| compound | symmetry | method | result |
|---|---|---|---|
| double perovskite Ca2InOsO6 | - | r²SCAN | O 2p PDOS per atom integrated over occupied states 5.1; centre of gravity of the occupied O 2p states with respect to the top of the valence band -3.54 eV |
| ilmenite-type magnesium metastannate | - | r²SCAN | Sn 5s PDOS per atom integrated over occupied states 0.7; centre of gravity of the occupied Sn 5s states with respect to the top of the valence band -5.79 eV; Sn 5p PDOS per atom integrated over occupied states 0.9; centre of gravity of the occupied Sn 5p states with respect to the top of the valence band -3.24 eV; O 2p PDOS per atom integrated over occupied states 5.2; centre of gravity of the occupied O 2p states with respect to the top of the valence band -1.74 eV |
| UCo4Sn | F-43m | r²SCAN | U 6d PDOS per atom integrated over occupied states 3.5; occupied U 6d band centre relative to E_F -3.32 eV; U 5f PDOS per atom integrated over occupied states 2.9; occupied U 5f band centre relative to E_F -0.89 eV; Co 3d PDOS per atom integrated over occupied states 7.7; occupied Co 3d band centre relative to E_F -2.37 eV |
| LiPbGdSe3 | C2/m | r2SCAN+rVV10 | Se 4p PDOS per atom integrated over occupied states 4.8; centre of gravity of the occupied Se 4p states with respect to the top of the valence band -1.90 eV |
| ScZrTi2Sb2 | #107 | r²SCAN | Sc 3d PDOS per atom integrated over occupied states 2.0; occupied Sc 3d band centre relative to E_F -1.77 eV; Zr 4d PDOS per atom integrated over occupied states 3.3; occupied Zr 4d band centre relative to E_F -1.94 eV; Ti 3d PDOS per atom integrated over occupied states 3.0; occupied Ti 3d band centre relative to E_F -1.50 eV |
| C16H12N2O5Pb | #15 | r2SCAN+rVV10 | Pb 6p PDOS per atom integrated over occupied states 1.0; centre of gravity of the occupied Pb 6p states with respect to the top of the valence band -3.28 eV; C 2p PDOS per atom integrated over occupied states 2.6; centre of gravity of the occupied C 2p states with respect to the top of the valence band -5.57 eV; O 2p PDOS per atom integrated over occupied states 4.6; centre of gravity of the occupied O 2p states with respect to the top of the valence band -3.41 eV |
| CoNi5Pt2 | #12 | r²SCAN | Co 3d PDOS per atom integrated over occupied states 7.7; occupied Co 3d band centre relative to E_F -2.70 eV; Ni 3d PDOS per atom integrated over occupied states 8.8; occupied Ni 3d band centre relative to E_F -2.24 eV; Pt 5d PDOS per atom integrated over occupied states 9.0; occupied Pt 5d band centre relative to E_F -4.09 eV |
| BaSrNbO4 | #107 | r²SCAN | Ba 5p PDOS per atom integrated over occupied states 5.8; occupied Ba 5p band centre relative to E_F -13.94 eV; Nb 4d PDOS per atom integrated over occupied states 2.9; occupied Nb 4d band centre relative to E_F -5.26 eV; O 2p PDOS per atom integrated over occupied states 5.1; occupied O 2p band centre relative to E_F -5.36 eV |
| Ba3Sr12La | P4/mmm | r²SCAN | Ba 5p PDOS per atom integrated over occupied states 6.0; occupied Ba 5p band centre relative to E_F -14.65 eV; La 5d PDOS per atom integrated over occupied states 2.8; occupied La 5d band centre relative to E_F -0.63 eV; La 4f PDOS per atom integrated over occupied states 0.032 |
| Ca2MgZn3 | #166 | r²SCAN | Zn 3d PDOS per atom integrated over occupied states 10; occupied Zn 3d band centre relative to E_F -7.24 eV |
| C9H11FN2O3 | P-1 | r2SCAN+rVV10 | C 2p PDOS per atom integrated over occupied states 2.6; centre of gravity of the occupied C 2p states with respect to the top of the valence band -4.61 eV; H 1s PDOS per atom integrated over occupied states 0.7; centre of gravity of the occupied H 1s states with respect to the top of the valence band -4.66 eV; O 2p PDOS per atom integrated over occupied states 4.6; centre of gravity of the occupied O 2p states with respect to the top of the valence band -3.17 eV |
| Ti8CoNi3 | #123 | r²SCAN | Ti 3d PDOS per atom integrated over occupied states 3.0; occupied Ti 3d band centre relative to E_F -1.57 eV; Co 3d PDOS per atom integrated over occupied states 7.8; occupied Co 3d band centre relative to E_F -2.39 eV; Ni 3d PDOS per atom integrated over occupied states 8.8; occupied Ni 3d band centre relative to E_F -2.50 eV |
| ScIrPdSn | #216 | r²SCAN | Sc 3d PDOS per atom integrated over occupied states 1.8; occupied Sc 3d band centre relative to E_F -2.86 eV; Ir 5d PDOS per atom integrated over occupied states 8.2; occupied Ir 5d band centre relative to E_F -2.79 eV; Pd 4d PDOS per atom integrated over occupied states 9.3; occupied Pd 4d band centre relative to E_F -3.64 eV |
| MgHfPd2Sb2 | #122 | r²SCAN | Hf 5d PDOS per atom integrated over occupied states 2.9; centre of gravity of the occupied Hf 5d states with respect to the top of the valence band -3.27 eV; Pd 4d PDOS per atom integrated over occupied states 9.3; centre of gravity of the occupied Pd 4d states with respect to the top of the valence band -4.53 eV; Sb 5s PDOS per atom integrated over occupied states 1.6; centre of gravity of the occupied Sb 5s states with respect to the top of the valence band -10.46 eV |
| TiPdAs | #62 | r²SCAN | Ti 3d PDOS per atom integrated over occupied states 2.9; occupied Ti 3d band centre relative to E_F -2.18 eV; Pd 4d PDOS per atom integrated over occupied states 9.2; occupied Pd 4d band centre relative to E_F -4.13 eV; As 4s PDOS per atom integrated over occupied states 1.5; occupied As 4s band centre relative to E_F -12.74 eV |
| MgBi2 | #12 | r2SCAN+rVV10 | Bi 6s PDOS per atom integrated over occupied states 1.9; occupied Bi 6s band centre relative to E_F -10.96 eV; Bi 6p PDOS per atom integrated over occupied states 3.6; occupied Bi 6p band centre relative to E_F -2.70 eV |